Simulation summary

* H2SO5 oxidation of the Ge–Ge linkage of Ge(GeH3)2(OH)-GeH3 (a molecular model of germanium) in water, 3 further explicit waters, etchant at 1 mol/L, its parts already together, one-step oxidation: ωB97M-V/SMD//B3LYP-D4 (remark: this method missed its lab check; B3LYP-D4 and ωB97M-V disagree, so the saddle may be misplaced; probably too high, as this functional overestimates saddles with a long O-O bond; ωB97M-V's barriers for Ge and SiGe are far above those from measured etch rates) in vacuo electronic energy contribution to the free energy of activation at 25 °C 33.9 kJ/mol, continuum solvation contribution to ΔG‡ at 25 °C 19.7 kJ/mol, ZPE contribution to ΔG‡ at 25 °C -0.8 kJ/mol, thermal enthalpy contribution to ΔG‡ at 25 °C 2.4 kJ/mol, −TΔS‡ at 25 °C 52.5 kJ/mol